crystal; case; method; remark; island binding energy per atom with respect to well-separated adatoms (> 0 if bound) [eV]; per-atom atomisation energy of the adsorbed cluster into gas-phase atoms, leaving the clean slab [eV]; splitting energy into 4-atom + 2-atom adsorbed clusters [eV]; splitting energy into 3-atom + 3-atom adsorbed clusters [eV]
cluster of 6 Sb atoms on the clean Ti termination of TiN(111); most stable configuration found, no reaction with the surface; DFT-PBEsol; "the same calculation in r2SCAN+rVV10 missed its lab check; a larger cell may hold a lower, longer shape; the slab's magnetism may be an artefact"; -0.01; 5.03; -0.43; -0.47